Simulation summary

DFT-r2SCAN gives CoNiSi (Pnma) a calculated density of 7.59 g/cm^3, a decomposition energy (negative if stable) of 6 meV/atom, an E_coh of 5.10 eV per atom and a density of states at the Fermi level of 0.51 per eV per atom. DFT-HSE06 predicts that SrBr2 (strontium bromide) (Pbcn) has a computed minimum direct band gap of 5.77 eV. DFT-r2SCAN predicts that MgNi3O4 (Pm-3m) has a net magnetic moment μ of 0.00 μB/atom. DFT-r2SCAN predicts that MnFe4S7 (C2) has an E_f of -0.58 eV per atom. DFT-r2SCAN gives Ti2In (P-3m1) an incompressibility of 104 GPa. r2SCAN linear response, mean field gives Ca3Cu2O4Br2 (I4/mmm) a mean-field T_N from linear-response exchange constants of 440 K. r2SCAN+rVV10 predicts that Al3RhO6 (C2) has a calculated density of 5.16 g/cm^3 and an E_coh of 6.13 eV per atom. DFT-PBEsol predicts that Cs2RbHgF5 (Pmm2) has a mean atomic volume of 23.1 Å³/atom. DFT-PBE predicts that PbFCl-type GdOBr (P4/nmm) has a calculated density of 5.90 g/cm^3, a decomposition energy (negative if stable) of -87 meV/atom and an E_coh of 5.63 eV per atom. DFT-r2SCAN gives BaAu4Al4 (I4/m) (no spin) a computed energy gap of 0.00 eV. Experiment gives Fe2MnSi (Fm-3m) a saturation moment per atom of 0.6 μB (L2_1, 5 K, bulk, prepared at 900 C). DFT-PBE predicts that Heusler Fe2MnSi has a maximum local magnetic moment of 2.45 Bohr magnetons, a magnetisation μ0M of 0.00 T, a magnitude of the spin polarization at the Fermi level of 0.0 % and a magnetic energy difference ΔE = E_other − EFM (lowest-energy other order) of -11 meV per magnetic atom. DFT-r2SCAN gives YCo2Ge2 (I4/mmm) an incompressibility of 123 GPa. As measured, Be(OH)2 (P212121) has a formation enthalpy of -902.5 kJ/mol, or -1.871 eV/atom (298 K). DFT-PBE predicts that behoite (beryllium hydroxide) has an E_f of -1.72 eV per atom. HSE06+D3 predicts that OsSe2 (osmium diselenide) (Pa-3) has a computed energy gap of 0.71 eV. DFT-r2SCAN predicts that Cs2NbSbO6 (C2/m) has a rigidity modulus of 25 GPa and a Young's modulus of elasticity of 66 GPa. DFT-HSE06 gives SCl2 (sulfur dichloride) (P2_1) a computed minimum direct band gap of 2.93 eV.